Ta2Nb2AsP7 in P1; DFT-r2SCAN; bulk modulus 162 GPa
Zr2SeTe2S in Cm; r²SCAN+D3(BJ); bulk modulus 29 GPa
La2CuZn4Al3 in P-4m2; DFT-HSE06; bulk modulus 73 GPa
IrRu3O8 in R-3; MACE-MPA-0 (machine-learned potential); bulk modulus 274 GPa